Simulation summary

- thermal ALD of Mo on Mo(110) from MoCl5, then HI, then H2, doses: 10 Pa for 2 s then 100 Pa for 10 s then 100 Pa for 10 s, with 5 s purges: a mean-field microkinetic model on optB88-vdW//rev-vdW-DF2 (worse than guessing on published processes) (remark: this model missed its lab check; no growth of Mo; that may be false, as this functional puts deposition too far uphill) net number of Mo atoms deposited per unit area per cycle at 200 °C 0.00 atoms/nm²